First-principles data

GGA-PBEsol run on wurtzite aluminum nitride [P63mc], (0001)-plane biaxial strain: -1.2% finished: min. optical phonon freq. at Γ (imag. as negative) = 228.2 cm⁻¹, average κL at room temperature = 336.2 W/(m K), 300 K lattice thermal conductivity (LTC) transverse to the c axis = 348.5 W/(m K), lattice thermal conductivity in the c direction at room temperature = 311.8 W/(m K), direction-averaged lattice contribution to the thermal conductivity at room temperature with every element isotopically pure = 336.7 W/(m K); vs experiment: unstrained AlN (P63mc): thermal conductivity 285 W/(m K) (300 K); unstrained AlN (hexagonal, P63mc): thermal conductivity 285 W/(m K)
MACE-MPA-0 (machine-learned potential) run on InGa2As2Sb [I-4m2] finished: cell volume per atom = 27.8 A^3/atom